First-principles data

r2SCAN+D3(BJ) run on C5H13N3O3 (space group P-1, No. 2) finished: calculated band-gap energy = 4.19 eV
hybrid DFT (HSE06) run on ordered In0.5Al0.5P0.5As0.5 (space group P3m1, No. 156), +3% [1-100] uniaxial strain, lateral dimensions fixed finished: calculated band-gap energy = 1.40 eV
PBEsol+DMFT run on ordered Zr0.8Ti0.2N (space group C2/m, No. 12) finished: calculated band-gap energy = 0.00 eV
DFT (r2SCAN) run on O2Sn (space group Ama2, No. 40) (remark: doubtful: two programs disagree under PBEsol) finished: calculated band-gap energy = 2.92 eV; vs lab value: O2Sn (rutile, P42/mnm): band gap 3.7 eV (0 K)
hybrid DFT (HSE06) run on BiSTe (space group C2/m, No. 12), (001) plane strained biaxially by -2% finished: calculated band-gap energy = 0.00 eV
hybrid DFT (HSE06) run on Rb2MgMnF6 (space group Fm-3m), spins alternating (001) planes finished: calculated band-gap energy = 6.13 eV
HLE17 run on NiAs-type NbS (space group P63/mmc, No. 194), -3% strain applied along the [1-100] axis finished: calculated band-gap energy = 0.00 eV
hybrid DFT (HSE06) run on BaC2 (space group C2/c, No. 15) finished: calculated band-gap energy = 3.29 eV
DFT-PBEsol run on Ag3AuY2 (space group P4mm, No. 99) finished: calculated band-gap energy = 0.00 eV
hybrid DFT (HSE06) run on Ge3Ni2Sc2 (space group Cmcm, No. 63) finished: calculated band-gap energy = 0.00 eV
DFT (r2SCAN) run on CoTi7 (space group Pm-3, No. 200) finished: calculated band-gap energy = 0.00 eV
HSE12 run on AgIn5 (space group I4/mcm) finished: calculated band-gap energy = 0.00 eV
DFT-PBEsol run on In2Mg3Ru2 (space group R-3m, No. 166) finished: calculated band-gap energy = 0.00 eV
hybrid DFT (HSE06) run on As2HfMn2 (space group I4/mmm, No. 139), (110) plane strained biaxially by -1% finished: calculated band-gap energy = 0.00 eV
hybrid DFT (HSE06) run on Ir3Mg4 (space group R-3m, No. 166), fixed Ir3In4 cell finished: calculated band-gap energy = 0.00 eV
vdW-DF2 run on SnTe2 (space group P21/c, No. 14) (remark: doubtful: the gap is so narrow that the bands may be crossed or inverted) finished: calculated band-gap energy = 0.12 eV
evGW0@PBEsol run on HfO6Sc2Sr (space group R-3, No. 148) finished: calculated band-gap energy = 6.98 eV
hybrid DFT (HSE06) run on Au4Ca2GaGe3 (space group P-4m2, No. 115), pressure: 2 GPa finished: calculated band-gap energy = 0.00 eV
GAM run on Al2AsIn3N4 (space group Imm2, No. 44) finished: calculated band-gap energy = 0.00 eV
OFR2 run on Zr4Co3NiSi4 (space group Pm), +0.75% shear strain between [010] and [001] finished: calculated band-gap energy = 0.00 eV
r2SCAN+D3(BJ) run on TaMo3Se6Te2 (space group Cm), +1% uniaxial strain along [100] finished: calculated band-gap energy = 0.00 eV
DD-RSH-CAM run on C7H4Br2O (space group P21/m, No. 11), (010) plane strained biaxially by +1.5% finished: calculated band-gap energy = 4.15 eV
hybrid DFT (HSE06) run on Fe6GeMn (space group P-6m2, No. 187), +1.2% strain applied along the [11-20] axis finished: calculated band-gap energy = 0.00 eV
PBEsol+DMFT run on In3MnSr (space group Pm-3m, No. 221) finished: calculated band-gap energy = 0.00 eV